Calculated properties

compound; space group; case; functional; remark; result; measured
cubic rhenium (Re); No. 223; -; DFT (r2SCAN); -; "calculated density 20.72 g cm⁻³; mean nearest-neighbour distance 2.535 Å; unit-cell parameter a 4.924 Å; average distance from the Re site to the atoms in its nearest-neighbour shell 2.837 Å"; Re (hcp, P63/mmc): density = 21.02 g/cm³ (293 K)
cubic Mo6RuAg; No. 200; -; r2SCAN+D3(BJ)-ATM; -; D(E) averaged from about 0.2 eV below to about 0.2 eV above EF 1.147 states/eV per atom; -
monoclinic InBY4Sb6; No. 8; -; DFT-PBEsol; -; enthalpy of formation -0.28 eV atom⁻¹; -
ScNbO4; C2/c; -; PET-OMat-S (machine-learned potential); -; compression modulus 149 GPa; -
trigonal NaLiZnSe2; No. 156; -; AM05; -; enthalpy of formation -0.96 eV atom⁻¹; -
rhombohedral TiCuAl2; No. 160; -; PET-OMat-S (machine-learned potential); -; "arithmetic mean of the Voigt and Reuss shear moduli 50.00 GPa; E_Hill 129.2 GPa; elastic stiffness coefficient c11 170.1 GPa; elastic stiffness coefficient c12 79.51 GPa; elastic stiffness coefficient c13 53.18 GPa; elastic stiffness coefficient c33 222.7 GPa"; -
Al5N2Sb2P; Cm; -; hybrid DFT (HSE06); -; computed band gap 0.00 eV; -
α-hexacelsian (barium aluminosilicate); -; -; DD-r2SCANH; -; computed min. direct gap 9.101 eV; -
tetragonal Zn2SnSiN4; No. 82; biaxially strained by -1% in the (001) plane; hybrid DFT (HSE06); -; computed band gap 2.83 eV; -
rhombohedral CsRb2Au3Sb2; No. 166; -; PET-OMAD-S+D3(BJ) (machine-learned potential); without LO-TO splitting; highest phonon wavenumber at q = 0 (without LO–TO splitting) 202 cm^-1; -
rhombohedral magnesium metasilicate (MgSiO3); No. 161; at 3 GPa; DFT (r2SCAN); -; "unit-cell parameter a 4.808 Å; c lattice constant 12.37 Å; calculated density 4.039 g cm⁻³; mean nearest-neighbour distance 1.798 Å; shortest Si nearest-neighbour distance 1.752 Å; longest Si bond length in the first coordination shell 1.849 Å"; MgSiO3 (enstatite, Pbca) at ambient pressure: density = 3.2 g/cm³ (298 K)
marcasite-type ruthenium dinitride; -; at 9 GPa; DFT (r2SCAN); -; D(E) averaged from about 0.2 eV below to about 0.2 eV above EF 0.322 states/eV per atom; -